Sr2ZnBiSb [Cmc21]; r2SCAN+rVV10 and r2SCAN; largest longitudinal component of the piezoelectric stress tensor in any direction 1.08 C m⁻²; maximum d$_{33}$ over all directions 58.2 pC/N; largest piezoelectric shear constant d 68.3 pC/N; magnitude of the piezoelectric charge constant under hydrostatic pressure 19.7 pC/N; maximum longitudinal g coefficient 236 mV m/N; maximum piezoelectric coupling k² for the thickness mode 16.7 %
MgZn$_3$S$_4$ [P$\bar{4}$3m, no. 215]; r²SCAN; largest longitudinal component of the piezoelectric stress tensor in any direction 0.21 C m⁻²; maximum d$_{33}$ over all directions 2.4 pC/N; largest piezoelectric shear constant d 4.2 pC/N; magnitude of the piezoelectric charge constant under hydrostatic pressure 0.0 pC/N; maximum longitudinal g coefficient 34.0 mV m/N; maximum piezoelectric coupling k² for the thickness mode 0.5 %
RbZn$_2$(BO$_3$)Cl$_2$ [R32, no. 155]; r²SCAN; largest longitudinal component of the piezoelectric stress tensor in any direction 0.12 C m⁻²; maximum d$_{33}$ over all directions 2.6 pC/N; largest piezoelectric shear constant d 6.2 pC/N; magnitude of the piezoelectric charge constant under hydrostatic pressure 0.0 pC/N; maximum longitudinal g coefficient 63.4 mV m/N; maximum piezoelectric coupling k² for the thickness mode 0.4 %
LuCrO$_4$ [I4$_1$22, no. 98]; r2SCAN+U and HSE06; largest longitudinal component of the piezoelectric stress tensor in any direction 0.00 C m⁻²; maximum d$_{33}$ over all directions 0.0 pC/N; largest piezoelectric shear constant d 2.3 pC/N; magnitude of the piezoelectric charge constant under hydrostatic pressure 0.0 pC/N; maximum longitudinal g coefficient 0.0 mV m/N; maximum piezoelectric coupling k² for the thickness mode 0.0 %
Ge$_3$Si$_{13}$ [P1, no. 1]; r²SCAN; largest longitudinal component of the piezoelectric stress tensor in any direction 0.00 C m⁻²; maximum d$_{33}$ over all directions 0.0 pC/N; largest piezoelectric shear constant d 0.0 pC/N; magnitude of the piezoelectric charge constant under hydrostatic pressure 0.0 pC/N; maximum longitudinal g coefficient 0.2 mV m/N; maximum piezoelectric coupling k² for the thickness mode 0.0 %
LaBiV$_2$O$_8$ [I$\bar{4}$m2, no. 119]; r²SCAN; largest longitudinal component of the piezoelectric stress tensor in any direction 1.19 C m⁻²; maximum d$_{33}$ over all directions 12.7 pC/N; largest piezoelectric shear constant d 22.2 pC/N; magnitude of the piezoelectric charge constant under hydrostatic pressure 0.0 pC/N; maximum longitudinal g coefficient 30.9 mV m/N; maximum piezoelectric coupling k² for the thickness mode 1.9 %
Nd$_3$CuGeS$_7$ [P6$_3$, no. 173]; r²SCAN; largest longitudinal component of the piezoelectric stress tensor in any direction 1.01 C m⁻²; maximum d$_{33}$ over all directions 19.7 pC/N; largest piezoelectric shear constant d 23.0 pC/N; magnitude of the piezoelectric charge constant under hydrostatic pressure 2.4 pC/N; maximum longitudinal g coefficient 112 mV m/N; maximum piezoelectric coupling k² for the thickness mode 6.7 %
MgSc$_2$HfO$_6$ [R3, no. 146]; r²SCAN; largest longitudinal component of the piezoelectric stress tensor in any direction 0.27 C m⁻²; maximum d$_{33}$ over all directions 0.9 pC/N; largest piezoelectric shear constant d 2.5 pC/N; magnitude of the piezoelectric charge constant under hydrostatic pressure 1.2 pC/N; maximum longitudinal g coefficient 6.3 mV m/N; maximum piezoelectric coupling k² for the thickness mode 0.2 %
RhAsSe [P2$_1$3, no. 198]; r²SCAN; largest longitudinal component of the piezoelectric stress tensor in any direction 0.19 C m⁻²; maximum d$_{33}$ over all directions 1.2 pC/N; largest piezoelectric shear constant d 2.1 pC/N; magnitude of the piezoelectric charge constant under hydrostatic pressure 0.0 pC/N; maximum longitudinal g coefficient 6.1 mV m/N; maximum piezoelectric coupling k² for the thickness mode 0.1 %
MgNiGa$_4$O$_8$ [R3m, no. 160]; r2SCAN+U and HSE06; largest longitudinal component of the piezoelectric stress tensor in any direction 0.33 C m⁻²; maximum d$_{33}$ over all directions 1.4 pC/N; largest piezoelectric shear constant d 2.6 pC/N; magnitude of the piezoelectric charge constant under hydrostatic pressure 0.2 pC/N; maximum longitudinal g coefficient 15.9 mV m/N; maximum piezoelectric coupling k² for the thickness mode 0.4 %
LiInMo$_3$O$_8$ [P3m1, no. 156]; r2SCAN+U; largest longitudinal component of the piezoelectric stress tensor in any direction 0.62 C m⁻²; maximum d$_{33}$ over all directions 3.4 pC/N; largest piezoelectric shear constant d 7.0 pC/N; magnitude of the piezoelectric charge constant under hydrostatic pressure 1.1 pC/N; maximum longitudinal g coefficient 27.5 mV m/N; maximum piezoelectric coupling k² for the thickness mode 1.1 %
CaFe$_2$F$_{10}$ [Pc, no. 7]; r2SCAN+U and HSE06; largest longitudinal component of the piezoelectric stress tensor in any direction 0.17 C m⁻²; magnitude of the piezoelectric charge constant under hydrostatic pressure 10.1 pC/N; maximum piezoelectric coupling k² for the thickness mode 1.9 %; max. e31,f (clamped film) 0.19 C m⁻²; maximum energy harvesting figure of merit 0.54 GPa
BiCrTiO$_6$ [P4$_2$nm, no. 102]; r2SCAN+U and HSE06; largest longitudinal component of the piezoelectric stress tensor in any direction 0.78 C m⁻²; maximum d$_{33}$ over all directions 3.6 pC/N; largest piezoelectric shear constant d 8.2 pC/N; magnitude of the piezoelectric charge constant under hydrostatic pressure 2.0 pC/N; maximum longitudinal g coefficient 16.1 mV m/N; maximum piezoelectric coupling k² for the thickness mode 0.9 %
Zn$_3$Mn$_9$O$_{16}$ [P$\bar{4}$m2, no. 115]; r2SCAN+U and HSE06; largest longitudinal component of the piezoelectric stress tensor in any direction 0.09 C m⁻²; maximum d$_{33}$ over all directions 0.6 pC/N; largest piezoelectric shear constant d 1.3 pC/N; magnitude of the piezoelectric charge constant under hydrostatic pressure 0.0 pC/N; maximum longitudinal g coefficient 6.4 mV m/N; maximum piezoelectric coupling k² for the thickness mode 0.0 %
Cs$_3$(NH$_3$)$_4$F$_3$ [I$\bar{4}$3d, no. 220]; r²SCAN; largest longitudinal component of the piezoelectric stress tensor in any direction 0.06 C m⁻²; maximum d$_{33}$ over all directions 3.1 pC/N; largest piezoelectric shear constant d 5.3 pC/N; magnitude of the piezoelectric charge constant under hydrostatic pressure 0.0 pC/N; maximum longitudinal g coefficient 51.5 mV m/N; maximum piezoelectric coupling k² for the thickness mode 0.1 %
Mg$_2$ScPN$_4$ [Pmn2$_1$, no. 31]; r²SCAN; largest longitudinal component of the piezoelectric stress tensor in any direction 2.02 C m⁻²; maximum d$_{33}$ over all directions 16.9 pC/N; largest piezoelectric shear constant d 20.3 pC/N; magnitude of the piezoelectric charge constant under hydrostatic pressure 3.7 pC/N; maximum longitudinal g coefficient 108 mV m/N; maximum piezoelectric coupling k² for the thickness mode 14.9 %
gallium(III) phosphate [C222$_1$, no. 20]; r²SCAN; largest longitudinal component of the piezoelectric stress tensor in any direction 0.27 C m⁻²; maximum d$_{33}$ over all directions 3.4 pC/N; largest piezoelectric shear constant d 7.3 pC/N; magnitude of the piezoelectric charge constant under hydrostatic pressure 0.0 pC/N; maximum longitudinal g coefficient 78.1 mV m/N; maximum piezoelectric coupling k² for the thickness mode 2.8 %
NaEuAsS$_4$ [Ama2, no. 40]; PBEsol+U; largest longitudinal component of the piezoelectric stress tensor in any direction 0.44 C m⁻²; maximum d$_{33}$ over all directions 15.4 pC/N; largest piezoelectric shear constant d 28.9 pC/N; magnitude of the piezoelectric charge constant under hydrostatic pressure 0.8 pC/N; maximum longitudinal g coefficient 147 mV m/N; maximum piezoelectric coupling k² for the thickness mode 3.7 %
HfZrS$_6$ [Pm, no. 6]; r2SCAN+rVV10 and r2SCAN; largest longitudinal component of the piezoelectric stress tensor in any direction 0.02 C m⁻²; maximum d$_{33}$ over all directions 0.5 pC/N; largest piezoelectric shear constant d 0.7 pC/N; magnitude of the piezoelectric charge constant under hydrostatic pressure 0.4 pC/N; maximum longitudinal g coefficient 9.4 mV m/N; maximum piezoelectric coupling k² for the thickness mode 0.0 %
YAlCO [P6$_3$mc, no. 186]; r²SCAN; largest longitudinal component of the piezoelectric stress tensor in any direction 1.98 C m⁻²; maximum d$_{33}$ over all directions 9.8 pC/N; largest piezoelectric shear constant d 10.9 pC/N; magnitude of the piezoelectric charge constant under hydrostatic pressure 1.9 pC/N; maximum longitudinal g coefficient 64.2 mV m/N; maximum piezoelectric coupling k² for the thickness mode 9.6 %
CdInAsS [R3m]; r2SCAN+rVV10 and r2SCAN; largest longitudinal component of the piezoelectric stress tensor in any direction 0.24 C m⁻²; maximum d$_{33}$ over all directions 3.1 pC/N; largest piezoelectric shear constant d 4.3 pC/N; magnitude of the piezoelectric charge constant under hydrostatic pressure 1.2 pC/N; maximum longitudinal g coefficient 30.3 mV m/N; maximum piezoelectric coupling k² for the thickness mode 0.6 %
Ni3Ti3Te2O16 [Cm]; r2SCAN+U and HSE06; largest longitudinal component of the piezoelectric stress tensor in any direction 0.75 C m⁻²; maximum d$_{33}$ over all directions 5.8 pC/N; largest piezoelectric shear constant d 9.9 pC/N; magnitude of the piezoelectric charge constant under hydrostatic pressure 3.1 pC/N; maximum longitudinal g coefficient 46.5 mV m/N; maximum piezoelectric coupling k² for the thickness mode 2.3 %
defect chalcopyrite CdGa2Te4 [I-4]; r2SCAN+rVV10 and r2SCAN; largest longitudinal component of the piezoelectric stress tensor in any direction 0.12 C m⁻²; maximum d$_{33}$ over all directions 2.4 pC/N; largest piezoelectric shear constant d 5.2 pC/N; magnitude of the piezoelectric charge constant under hydrostatic pressure 0.0 pC/N; maximum longitudinal g coefficient 23.7 mV m/N; maximum piezoelectric coupling k² for the thickness mode 0.2 %
Cu$_2$ZnIn$_2$S$_5$ [Cm, no. 8]; r²SCAN; largest longitudinal component of the piezoelectric stress tensor in any direction 0.27 C m⁻²; maximum d$_{33}$ over all directions 3.5 pC/N; largest piezoelectric shear constant d 7.1 pC/N; magnitude of the piezoelectric charge constant under hydrostatic pressure 0.2 pC/N; maximum longitudinal g coefficient 33.9 mV m/N; maximum piezoelectric coupling k² for the thickness mode 0.6 %
Sr$_5$(BO$_3$)$_3$Br [C222$_1$, no. 20]; r²SCAN; largest longitudinal component of the piezoelectric stress tensor in any direction 0.28 C m⁻²; magnitude of the piezoelectric charge constant under hydrostatic pressure 0.0 pC/N; maximum piezoelectric coupling k² for the thickness mode 0.8 %; max. e31,f (clamped film) 0.97 C m⁻²
Mg$_2$TeS [R3m, no. 160]; r2SCAN+rVV10 and r2SCAN; largest longitudinal component of the piezoelectric stress tensor in any direction 0.32 C m⁻²; maximum d$_{33}$ over all directions 5.6 pC/N; largest piezoelectric shear constant d 8.6 pC/N; magnitude of the piezoelectric charge constant under hydrostatic pressure 1.1 pC/N; maximum longitudinal g coefficient 86.8 mV m/N; maximum piezoelectric coupling k² for the thickness mode 2.0 %
Cd$_3$O$_2$S [Cc, no. 9]; r²SCAN; largest longitudinal component of the piezoelectric stress tensor in any direction 0.82 C m⁻²; maximum d$_{33}$ over all directions 16.5 pC/N; largest piezoelectric shear constant d 28.4 pC/N; magnitude of the piezoelectric charge constant under hydrostatic pressure 0.7 pC/N; maximum longitudinal g coefficient 133 mV m/N; maximum piezoelectric coupling k² for the thickness mode 5.2 %
ZnMo$_2$O$_7$ [P2$_1$, no. 4]; r²SCAN; largest longitudinal component of the piezoelectric stress tensor in any direction 0.26 C m⁻²; maximum d$_{33}$ over all directions 9.2 pC/N; largest piezoelectric shear constant d 13.5 pC/N; magnitude of the piezoelectric charge constant under hydrostatic pressure 20.8 pC/N; maximum longitudinal g coefficient 139 mV m/N; maximum piezoelectric coupling k² for the thickness mode 3.9 %
NaAg(NO2)2 [Fdd2]; r²SCAN; largest longitudinal component of the piezoelectric stress tensor in any direction 0.06 C m⁻²; magnitude of the piezoelectric charge constant under hydrostatic pressure 1.8 pC/N; maximum piezoelectric coupling k² for the thickness mode 0.3 %; max. e31,f (clamped film) 0.22 C m⁻²; maximum energy harvesting figure of merit 0.71 GPa
C5H11CoNO7S [P21]; r2SCAN+rVV10 and HSE06; largest longitudinal component of the piezoelectric stress tensor in any direction 0.05 C m⁻²; maximum d$_{33}$ over all directions 1.7 pC/N; largest piezoelectric shear constant d 4.2 pC/N; magnitude of the piezoelectric charge constant under hydrostatic pressure 0.4 pC/N; maximum longitudinal g coefficient 42.8 mV m/N; maximum piezoelectric coupling k² for the thickness mode 0.1 %
aluminum orthoarsenate [I$\bar{4}$, no. 82]; r²SCAN; largest longitudinal component of the piezoelectric stress tensor in any direction 0.19 C m⁻²; maximum d$_{33}$ over all directions 4.9 pC/N; largest piezoelectric shear constant d 14.3 pC/N; magnitude of the piezoelectric charge constant under hydrostatic pressure 0.0 pC/N; maximum longitudinal g coefficient 130 mV m/N; maximum piezoelectric coupling k² for the thickness mode 1.9 %
Cd$_2$SeS [P$\bar{4}$m2, no. 115]; r2SCAN+rVV10 and r2SCAN; largest longitudinal component of the piezoelectric stress tensor in any direction 0.31 C m⁻²; maximum d$_{33}$ over all directions 7.0 pC/N; largest piezoelectric shear constant d 12.1 pC/N; magnitude of the piezoelectric charge constant under hydrostatic pressure 0.0 pC/N; maximum longitudinal g coefficient 80.3 mV m/N; maximum piezoelectric coupling k² for the thickness mode 1.3 %